Calculated properties

Compound; Symmetry; Functional; Formation enthalpy [eV/atom]
Sr3Pb3Bi6Te16; R-3m; r²SCAN+rVV10; -0.61
tetragonal Al3CuPN5; I-42m, no. 121; r²SCAN+rVV10; -1.17